DFT results

| formula | space group | case | functional | remark | result |
|---|---|---|---|---|---|
| Sc3InN4 | P21/m | +1.5% uniaxial strain along [100] | PBE | - | hole mass (harmonic mean over directions) 0.707 m_e; energy relative to the unstrained cell 2.491 meV/atom; uniaxial stress, positive in tension 4.499 GPa |
| ordered Mg$_{0.5}$Cd$_{0.25}$Zn$_{0.25}$O | Pm, monoclinic | ε$_{biax}$ = +1.6% in the (001) plane, all other strains zero | AM05 | - | hole mass (harmonic mean over directions) 0.819 m_e; energy relative to the unstrained cell 5.106 meV/atom; mean in-plane stress, positive in tension 3.807 GPa |
| ordered In$_{0.5}$GaAl$_{0.5}$O$_{3}$ | R3, rhombohedral | ε$_{biax}$ = -1.2% in the (0001) plane | PBEsol | doubtful | hole mass (harmonic mean over directions) 2.206 m_e |
| ordered Mg$_{0.25}$Zn$_{0.75}$S$_{0.5}$Se$_{0.5}$ | P3m1, trigonal | at 8 GPa | PBE+D3(BJ) | - | hole mass (harmonic mean over directions) 0.367 m_e |
| MgCd2Te3 | Imm2 | - | PBEsol | - | hole mass (harmonic mean over directions) 0.235 m_e |
| Mo1 Se1 Te1 | P-6m2, hexagonal | ε$_{biax}$ = +0.5% in the (0001) plane | PBE+D3(BJ) | doubtful | hole mass (harmonic mean over directions) 1.034 m_e |
| ordered Mg$_{0.5}$Zn$_{0.5}$Al$_{2}$O$_{4}$ | F-43m, cubic | - | PBE | doubtful | hole mass (harmonic mean over directions) 1.078 m_e |
| BaMgF2Cl2 | Cm | - | PBE | doubtful | hole mass (harmonic mean over directions) 1.742 m_e |
| C7 Ge1 | P-43m, cubic | - | LAK | - | hole mass (harmonic mean over directions) 0.336 m_e |
| ordered BiIn$_{0.5}$Ga$_{0.5}$O$_{3}$ | P-6m2, hexagonal | - | PBEsol | - | hole mass (harmonic mean over directions) 1.317 m_e |
| Ga2AlAs3 | Cm | - | PBEsol | - | hole mass (harmonic mean over directions) 0.137 m_e |
| Ge1 O8 Ti1 Zr2 | Cm, monoclinic | at 15 GPa | PBEsol | doubtful | hole mass (harmonic mean over directions) 4.149 m_e |
| beta-NaS | P63/mmc | - | PBEsol | doubtful | hole mass (harmonic mean over directions) 0.893 m_e |
| ordered Sn$_{0.25}$Ge$_{0.25}$Si$_{0.5}$O$_{2}$ | Imm2, orthorhombic | - | MS2 | - | hole mass (harmonic mean over directions) 1.362 m_e |
| ordered AlP$_{0.5}$As$_{0.5}$ | R3m, rhombohedral | - | mBJ | - | hole mass (harmonic mean over directions) 0.344 m_e |
| SnSSe | - | sheet, +1.5% biaxial strain in its plane | PBE | doubtful | hole mass (harmonic mean over directions) 0.983 m_e |
| Al2 Mg1 O6 Si1 | P-3m1, trigonal | - | optB88-vdW | - | hole mass (harmonic mean over directions) 1.300 m_e |
| Ge2SSe | - | sheet, -1% biaxial strain in its plane | WC | - | hole mass (harmonic mean over directions) 0.135 m_e; energy relative to the unstrained cell 1.998 meV/atom; mean in-plane stress, positive in tension -0.770 N/m |
| ordered Cd$_{0.5}$Zn$_{0.5}$SnO$_{3}$ | R3, rhombohedral | - | RPBE | - | hole mass (harmonic mean over directions) 2.625 m_e |
| cubic AuCa₂N | Fm3̄m | at 7.5 GPa | r²SCAN | - | hole mass (harmonic mean over directions) 0.241 m_e |
| ScNbO$_{4}$ (scandium niobium oxide) | P-4m2, tetragonal | - | PBE | - | hole mass (harmonic mean over directions) 1.371 m_e |
| Al8Te3Se3S2 | P3m1 | - | LDA | - | hole mass (harmonic mean over directions) 0.318 m_e |
| Ba$_{2}$SrTi$_{3}$O$_{9}$ (barium strontium titanium oxide) | Cmmm, orthorhombic | uniaxially strained by +2.4% along [100] | AM05 | - | hole mass (harmonic mean over directions) 1.151 m_e |
| AgLuS$_{2}$ (silver lutetium sulfide) | R-3m, rhombohedral | - | revTPSS | - | hole mass (harmonic mean over directions) 0.302 m_e |
| B1 F2 O3 Rb1 Zn2 | R32, rhombohedral | - | SCAN | - | hole mass (harmonic mean over directions) 2.014 m_e |
| MgS | P63mc | - | PBE | - | hole mass (harmonic mean over directions) 0.771 m_e |
| ordered Ba$_{0.25}$Sr$_{0.25}$Ca$_{0.5}$TiO$_{3}$ | I4/mmm, tetragonal | ε$_{biax}$ = +2% in the (001) plane | PBE | doubtful | hole mass (harmonic mean over directions) 1.284 m_e; energy relative to the unstrained cell 9.962 meV/atom |
| BaPbTi$_{2}$O$_{6}$ (barium lead titanium oxide) | Fm-3m, cubic | - | PBEsol | doubtful | hole mass (harmonic mean over directions) 0.873 m_e |
| MgCu2SnS4 | I-4 | -0.75% uniaxial strain along [001] | GLLB-SC | - | hole mass (harmonic mean over directions) 0.460 m_e |
| ordered W$_{0.5}$Mo$_{0.5}$S$_{1.75}$Se$_{0.25}$ | Pm, monoclinic | - | vdW-DF2 | - | hole mass (harmonic mean over directions) 0.777 m_e |
| In2Ga3BN6 | P3m1 | - | PBEsol | - | hole mass (harmonic mean over directions) 0.370 m_e |
| SiO2 | P6222 | +1.2% biaxial strain in the (0001) plane | PBE | doubtful: the differences between the cells may be largely numerical noise or rounding | hole mass (harmonic mean over directions) 2.463 m_e |